SnGeO4 (Cmmm), (010) surface, 6.6 Å film by BLYP → EA 6.1 eV
rhodium metal, film, in (111) orientation,, about 11 Å thick by DFT (r2SCAN) → E_vac − EF 5.1 eV
zinc-blende ZnS (F-43m), neutral H interstitial, 32-atom cell by DFT (PBE) → maximum host-atom displacement 0.567 Å
beta-cristobalite silicon dioxide (I-42d), (110) facet, 7.1 Å film by revPBE+D3(BJ) → EA 4.3 eV [experimental value: SiO2 (amorphous): electron affinity = 0.9 eV (298 K)]
Ge7C (P-43m), substitutional oxygen on the carbon site (OC), 1 in 4 by DFT (PBE) → unit-cell parameter a 5.517 Å, mean dopant–neighbour distance over the 4 closest atoms 2.341 Å, per-atom volume change ΔV/V0 1.656 %
SnCuO2 (P4mm), two-dimensional crystal, 5 layers by LDA+U (remark: doubtful) → E_vac − EF 5.6 eV
ordered Si2.5Sn0.25Ge0.25C2 (P1) by DFT (PBE) → mean atomic volume 13 Å³ per atom
CdHgScNa (P4mm), neutral sodium on the cadmium site (NaCd), 32-atom cell, from the pure elements by DFT (PBE) (remark: doubtful: it includes the strain energy of another functional's geometry) → formation enthalpy 0.8 eV
Bi3Ga2In (P3m1), neutral indium vacancy (VIn), 24-atom cell, from the pure elements by revPBE (remark: doubtful: it includes the strain energy of another functional's geometry) → formation enthalpy 0.7 eV
Zn3Hg3Se3Te2S (P31m), substitutional aluminum on the zinc site (AlZn), 1 in 9 by DFT (r2SCAN) → energy of substitution 0.5 eV
Pt4S3Se3Te2 (Pm) by DFT (PBEsol) → unit-cell parameter a 5.064 Å, b 3.749 Å, unit cell dimension c 12.97 Å, calculated density 9.230 g/cc, ⟨dNN⟩ 2.468 Å, conventional unit cell angle β 90.55 °
FeMnTe2 (P-4m2) by DFT (LDA) → frequency of the lowest Γ-point optical mode (negative values denote imaginary frequencies) 88.72 cm⁻¹
Re2N (P63/mmc), C substituting for N, 1 in 8 by DFT (PBE) (remark: doubtful: it includes the strain energy of another functional's geometry) → energy of substitution -0.4 eV
ordered CsSn0.5Ge0.5Br3 (P4/mmm) by DFT (PBEsol) → unit-cell parameter a 5.619 Å, unit cell dimension c 11.27 Å, calculated density 4.372 g/cc, ⟨dNN⟩ 3.003 Å, mean Br–neighbor distance (2 nearest neighbors) 2.812 Å
AgBiS2 (R-3m), neutral Bi vacancy, 28-atom cell, from the pure elements by DFT (PBEsol) → formation enthalpy 1.7 eV
WGeSi (I4mm) by DFT (PBE) → mean density of states in a window of roughly ±0.2 eV centred on EF 0.179 states/eV per atom, mean Fermi speed 4.717 10⁵ m/s, modulus of rigidity (Hill average) 155.6 GPa, E_VRH 368.9 GPa, c11 359.2 GPa, c12 125.1 GPa